Within GGA-PBEsol, (Sc, F)-codoped HfO2 in the antipolar Pbca structure (6.25% cation and 3.12% anion substitution, respectively) (0 GPa, Hf30Sc2O62F2 quasirandom supercell, single configuration) (remark: not checked against measurements) is found to have a shortest pseudocubic lattice parameter of 4.990 angstrom, an intermediate edge length of the pseudocubic cell of 5.052 angstrom and a max(apc, bpc, cpc) of 5.215 angstrom.